## cubic ordered Sn0.0625Ge0.0625Si0.875 [F-43m, #216], neutral Sn on the Si site (Sn_Si) (next to 3 Si and 1 Sn), supercell size: 32 atoms
MVS results
calculated widest band gap in the vicinity of the Fermi level: 0.332 eV
calculated occupied-unoccupied gap: 0.332 eV

## tetragonal In4AgZr5(101) surface [P4/mmm, #123], 9.2 Å thick film
PBEsol results
E_vac − EF: 3.81 eV

## PdNiCu4 [P4/mmm]
WC results
calculated VBM–CBM gap: 0.00 eV

## Si4CGe3 [P3m1], (11-20) surface, 3.7 Å film
HSE06 results
calculated smallest valence-to-conduction band gap at the same k-point: 1.182 eV

## orthorhombic Bi2ZnBa2 [Ibam, #72]
BLYP results
remark: doubtful: it includes the strain energy of another functional's geometry
E_f: -0.80 eV atom⁻¹

## cubic Nb3S [Pm-3n, #223]
PET-OMAD-S (machine-learned potential) results
volume: 15.7 Å3/atom

## fergusonite NbYO4 [C2/c, #15], substitutional Rh on the Nb site (Rh_Nb), 1 out of 4
HSE06 results
remark: doubtful: it includes the strain energy of another functional's geometry
substitutional energy: 9.40 eV

## trigonal Ni2PdCo [P3m1, #156]
HSE06 results
remark: doubtful: the cells may be in different spin or electronic states, so their differences needn't come from the stated change
magnetic moment: 0.95 μ_B/atom

## monoclinic ordered In0.5Ga0.5P0.75As0.25(010) surface [Cm, #8], 10.1 Å thick film
PET-OMat-S (machine-learned potential) results
specific surface energy: 0.50 J/m^2

## open-framework Si (Si24), Cl at a substitutional site (Cl_Si) (site 1 of 3), 1 out of 60
PBEsol results
calculated occupied-unoccupied gap: 0.000 eV

## La6CoZn2 [P-62m], Cu substituting for Zn, 1 in 6
HSE06 results
substitutional energy: 0.42 eV

## Li2ScMnS4 [P2/m], Cd substituting for Sc, 1 in 4
PBEsol results
density of states within about 0.4 eV of the Fermi energy: 0.244 states/eV per atom
spin polarisation of the electronic states near the Fermi level: 60.48 %
total spin moment per cell: 14.99 μB
highest spin moment of any atom: 3.441 μB